According to DFT (r2SCAN), Pt5Rh [C2/m, #12] has a principal EFG component Vzz at the Rh site of 1.04 ×10²¹ V/m² and an EFG asymmetry parameter η at the Rh site of 0.67.
At the DFT (r2SCAN) level, Zn4AuSc5 [P4/mmm, #123] shows a reflectance at 450 nm of 43 %, a reflectance at 550 nm of 47 %, a reflectance at 633 nm of 49 % and a reflectance at 650 nm of 49 %.
At the r2SCAN+U level, MoNa3F7 [Cm, #8] shows a minimum molybdenum–fluorine bond distance d_min of 1.99 Å and a minimum sodium–fluorine bond distance d_min of 2.22 Å.
According to r2SCAN shifted to the HSE06 gap, tetragonal scheelite BVO has a refractive index at 589 nm (E ⊥ c) of 2.68 and a real part of the refractive index for E ∥ c at 589 nm of 2.47. In the lab, BiVO4 (phase not stated) shows a refractive index of 2.45 (single crystal, at 670 nm, mean refractive index) and a refractive index of 2.45 (at 670 nm, mean index).
At the DFT (r2SCAN) level, Ir4MgGe6 [I-42m, #121] (remark: metallic, and in good metals electrons carry most of the heat) shows a Pugh's ductility index (B/G) of 2.14, a longitudinal sound velocity of 5.02 km s⁻¹, a transverse elastic wave velocity vt of 2.69 km s⁻¹, a Debye-averaged speed of sound of 3.01 km s⁻¹, a characteristic Debye temperature Θ of 346 K and an amorphous limit of the lattice thermal conductivity of 0.86 W/(m·K).
According to DFT (r2SCAN), Hf2CuN [Cmcm] has a Fermi-level DOS including spin-orbit effects of 0.35 per eV per atom and an E_coh with spin-orbit coupling of 6.23 eV per atom.
According to DFT (r2SCAN), Pd2Sc2Ge [C2/c, #15] has an enthalpy of formation of -0.91 eV per atom.
According to r2SCAN+rVV10, PaHBr2 [R3m, #160] has an imaginary part of the dielectric constant due to interband transitions at 0.5 eV of 8.8, an imaginary part of the dielectric constant due to interband transitions at 0.75 eV of 8.8, an imaginary part of the dielectric constant due to interband transitions at 1 eV of 14, an imaginary part of the dielectric constant due to interband transitions at 1.25 eV of 7.1, an imaginary part of the dielectric constant due to interband transitions at 1.5 eV of 2.2 and an imaginary part of the dielectric constant due to interband transitions at 2 eV of 1.2.